DFT results

ZrCo5NiSi6 (space group Cmm2) / MACE-MPA-0 (machine-learned potential) / formation energy -0.58 eV per atom
NbMnRuIr (space group F-43m) / r2SCAN / density of states within about 0.4 eV of the Fermi level 0.259 states/eV per atom / spin polarisation near the Fermi level 28.02 % / largest spin moment on one atom 4.052 μB
(010)-oriented NbVO5 surface (space group P21/m), film thickness 9.2 Å / HISS / calculated smallest direct gap 3.918 eV
cubic BaSnO3 (space group Pm-3m), Zn substituting for Sn, 1 in 8 / r²SCAN+D3(BJ) / net spin moment of the cell 2 μB / largest spin moment on one atom 0.171 μB
MgFeBi2O6 (space group R3), As atom occupying a Bi lattice site (site 2 of 2), 1/8 substitution / r²SCAN+rVV10 / density of states within about 0.4 eV of the Fermi level 0.095 states/eV per atom / spin polarisation near the Fermi level 91.19 % / net spin moment of the cell 18 μB / largest spin moment on one atom 3.965 μB
CsH4AlO2F4 (space group C2/c), neutral H vacancy defect (site 2 of 2), 24-atom supercell / HSE06 / mean outward shift of the defect site's first shell of neighbours 0.151 Å / largest shift of a host atom 0.223 Å
(110)-oriented BeCd2O3 surface (space group Cmc21), film thickness 5.0 Å / r2SCAN / surface energy 1.32 J/m²
Hg3S2F2 (space group I213), neutral F self-interstitial, 28-atom supercell, elemental reference states / TM (remark: doubtful: it includes the strain energy of another functional's geometry) / formation energy -0.45 eV
Pb2SSe (space group I41/amd), (110) surface, 4.2 Å film / PET-MAD-S 1.6 (machine-learned potential) / surface energy 0.22 J/m²
(10-10)-oriented Y3IrPd2Al3 surface (space group P-62m), film thickness 18.1 Å / PBEsol / surface energy 1.46 J/m²
In4Al2N3P3 (space group Cm), S substituting for P (next to 2 Al and 2 In), 1 in 9 / optPBE-vdW / density of states within about 0.4 eV of the Fermi level 0.081 states/eV per atom
Cu4MoSO10 (space group Cm) / SOGGA / calculated band gap 0.00 eV
AgZn5Ga4 (space group R-3m), neutral Ag vacancy defect, 40-atom supercell / r2SCAN / largest shift of a host atom 0.160 Å
AgInGeO4 (space group I-4), neutral O self-interstitial, 28-atom supercell, elemental reference states / PBEsol / formation energy 0.85 eV
(100)-oriented La5P4Sb surface (space group C2/m), film thickness 6.2 Å / vdW-DF-cx / calculated band gap 0.00 eV
PNO (space group Cc), As atom occupying a N lattice site, As doping level: 12.5% / HSE06 / lattice constant a 6.775 Å / lattice constant b 6.823 Å / lattice constant c 4.633 Å / mean distance from the doped site to its 2 nearest neighbours 2.187 Å / change in volume per atom 6.445 %
(110)-oriented La5InSe4 surface (space group I4/m), film thickness 13.7 Å / PBEsol / surface energy 0.81 J/m²
Co2Ag3Al3 (space group Cm), (010) surface, 7.2 Å film / r2SCAN (remark: doubtful) / surface energy 1.52 J/m²
Sc2Te3 (space group Fddd), (001) surface, 6.1 Å film / HSE06 / ionization energy 5.27 eV
(100)-oriented Cs2MgI4 surface (space group I4/mmm), film thickness 8.7 Å / PBEsol+D3 / electron affinity 2.43 eV
hieratite (K2SiF6) / PBEsol / mean electronic relative permittivity 1.917 / long-wavelength refractive index (mean over directions) 1.385 / birefringence (extraordinary less ordinary index) 0.000; vs experiment: refractive index = 1.3391 (I1_1 type, at 589 nm)
LaTa2Ru3 (space group P4/mmm), neutral La vacancy defect, 24-atom supercell, elemental reference states / PBEsol / formation energy 2.30 eV
AuPd2InSn2, (10-10) film, about 12 Å thick (on the ordered crystal's own axes), with Pb for the outermost Sn / PBEsol (remark: doubtful: the cells may differ in a second way, such as a distortion that only some of them made, so their differences needn't come from the stated change) / mean distance to the nearest neighbour 2.742 Å / height between the outermost atoms 11.00 Å / distance from a replaced site to the nearest atom of the rest of the film 3.000 Å
(110)-oriented InSn2Se4 surface (space group I-42d), film thickness 3.5 Å / r2SCAN / density of states within about 0.2 eV of the Fermi level 0.395 states/eV per atom
LaPdAg2In4 (space group R-3m), neutral Ag-on-Pd antisite, 32-atom supercell / r2SCAN / density of states within about 0.4 eV of the Fermi level 0.384 states/eV per atom
BaAg2Al2 (space group P4/nmm) / OFR2 / density of states within about 0.4 eV of the Fermi level 0.607 states/eV per atom
BaPdO3 (space group C2/m) / PBEsol (remark: doubtful) / electron effective mass 1.07 electron masses
(001)-oriented Pt2Pd5 surface (space group C2/m), film thickness 6.1 Å / BEEF-vdW / calculated band gap 0.00 eV
Ca2Ir4InGe3 (space group C222), Co atom occupying an Ir lattice site (site 1 of 3), 1/12 substitution / HSE06 / substitution energy 1.45 eV
Ti2WTa2C5 (space group R-3m), neutral Ti vacancy, 40-atom cell / PBEsol / density of states within about 0.4 eV of the Fermi level 0.312 states/eV per atom
Zr3NbO (space group Pm-3m), C substituting for O, 1 in 8 / r2SCAN / lattice constant a 4.494 Å / mean distance from the doped site to its 6 nearest neighbours 2.238 Å / change in volume per atom 0.509 %
YSc2Pt9 (space group P4/mmm), W atom occupying a Sc lattice site, 1/4 substitution / r2SCAN / lattice constant a 4.014 Å / lattice constant c 12.02 Å / mean distance from the doped site to its 12 nearest neighbours 2.777 Å / change in volume per atom -0.547 %